Formula	Symmetry	Theory	Calculated band gap [eV]
ScBeZnMgNaSe5	Pm	HSEsol	2.2